According to rVV10, HfVSe3Te (P3m1) has a density of states within about 0.2 eV of the Fermi level of 0.464 states/eV per atom, a spin polarisation near the Fermi level of 74.04 %, a shear modulus (Hill average) of 18.86 GPa, a Young's modulus (Hill average) of 47.88 GPa, an elastic constant C11 of 87.74 GPa and an elastic constant C12 of 34.19 GPa. According to r²SCAN, PbSiGe2 (Pmm2) (+1.5% biaxial strain in (001), no Poisson relaxation) has a density of states within about 0.2 eV of the Fermi level of 0.080 states/eV per atom, an energy relative to the unstrained cell of 4.742 meV/atom and a mean in-plane stress, positive in tension of 1.858 GPa. According to PBEsol, Pt2Ni3Al5 (P4/mmm) has a density of states within about 0.2 eV of the Fermi level of 0.389 states/eV per atom. According to PBEsol, Cr5Al2CN2 (R-3m) (constrained to the Ti5Al2CN2 lattice) has a density of states within about 0.2 eV of the Fermi level of 0.736 states/eV per atom, a spin polarisation near the Fermi level of 12.13 % and a largest spin moment on one atom of 2.142 μB. According to BEEF-vdW, MnFe2Pt2Pd5 (P4/mmm) has a density of states within about 0.2 eV of the Fermi level of 0.840 states/eV per atom, a spin polarisation near the Fermi level of -32.97 % and a largest spin moment on one atom of 3.893 μB. At the r²SCAN level, InP3N4 (Cm) (remark: doubtful: it relaxed to a cell whose proportions differ from the given one's by over 8%) shows a density of states within about 0.2 eV of the Fermi level of 0.131 states/eV per atom. According to HSE12s+SOC, Ta6FeP2 (P-62m) ([1-100]–[11-20] shear strain: +3.38%) has a density of states within about 0.2 eV of the Fermi level of 0.543 states/eV per atom, an energy relative to the unstrained cell of 5.877 meV/atom and a shear stress of 3.744 GPa. At the r²SCAN level, Co3Ge2S2 (R-3m) ([0001]–[1-100] shear strain: +6.75%) shows a density of states within about 0.2 eV of the Fermi level of 0.323 states/eV per atom, a spin polarisation near the Fermi level of 84.53 % and a largest spin moment on one atom of 0.514 μB. According to LDA, zinc selenide (P63/mmc) has a density of states within about 0.2 eV of the Fermi level of 0.183 states/eV per atom and a mean Fermi velocity of 3.590 10⁵ m/s. At the r²SCAN level, Ni3Pd3Ga2 (Pmmm) shows a density of states within about 0.2 eV of the Fermi level of 0.611 states/eV per atom, a spin polarisation near the Fermi level of -66.69 %, a shear modulus (Hill average) of 67.37 GPa, a Young's modulus (Hill average) of 180.1 GPa, a largest spin moment on one atom of 0.564 μB and a Poisson's ratio (Hill average) of 0.337. According to PBEsol, DyRu2BP (Cmcm) has a density of states within about 0.2 eV of the Fermi level of 1.661 states/eV per atom, a spin polarisation near the Fermi level of -70.85 % and a largest spin moment on one atom of 4.762 μB. According to PBEsol, HfTa4W5 (P4/mmm) has a density of states within about 0.2 eV of the Fermi level of 0.870 states/eV per atom. At the LDA level, ordered SnSe0.5Te0.5 (Pmn21) (constrained to the Ge2SeTe lattice) shows a density of states within about 0.2 eV of the Fermi level of 0.077 states/eV per atom. At the TM level, TiCoCu (I4mm) (at 5 GPa) shows a density of states within about 0.2 eV of the Fermi level of 0.696 states/eV per atom, a mean Fermi velocity of 2.291 10⁵ m/s, a spin polarisation near the Fermi level of -43.02 % and a largest spin moment on one atom of 0.845 μB. According to r²SCAN, NiAgCu5 (R3m) (+2% (0001) biaxial strain) has a density of states within about 0.2 eV of the Fermi level of 0.428 states/eV per atom, an energy relative to the unstrained cell of 8.211 meV/atom and a mean in-plane stress, positive in tension of 5.083 GPa. According to HSE06, MnNi2Ga (P4/mmm) has a density of states within about 0.2 eV of the Fermi level of 0.314 states/eV per atom, a spin polarisation near the Fermi level of -12.12 % and a largest spin moment on one atom of 3.998 μB. Experiment gives MnNi2Ga (L2_1, Fm-3m) an ordered moment of 2.74 μB (for Mn, extrapolated to 0 K, polarised neutron scattering).